DFT results

Crystal	System	Method	Remark	¹⁷O C_Q [MHz]
amorphous InGaZnO4 of low density (4.75 g/cm³)	O atom (bonded to 3 In; 2.85 Å from the defect) at interstitial H (charge -1; as H on metal; nearest metals Ga at 1.6 Å, In at 2.2 Å, Zn at 3.5 Å, Zn at 3.8 Å and In at 4.0 Å)	LAK on r2SCAN geometries	such values missed their lab check; a learned potential made the glass; usually not the lowest form at this charge	3.25